Computed values

With PET-MAD corrected by r2SCAN+rVV10, by classical dynamics, we obtain for KCuSc2Te4 in P2/m a Cu diffusion activation energy E_a (pristine crystal, MD with a DFT-corrected MLIP) of 0.53 eV.
Calculations on K2Cu5Te5 in Cmcm (element: Cu, temperature: 600, vacancies: 0) with PET-MAD corrected by r2SCAN+rVV10, by classical dynamics yield a Cu diffusion activation energy E_a (pristine crystal, MD with a DFT-corrected MLIP) of 1.04 eV.
Calculations on CsCuZrBr6 in P1 (element: Cu, temperature: 600, vacancies: 0) with PET-MAD corrected by r2SCAN+rVV10, by classical dynamics yield a Cu diffusion activation energy E_a (pristine crystal, MD with a DFT-corrected MLIP) of 0.29 eV.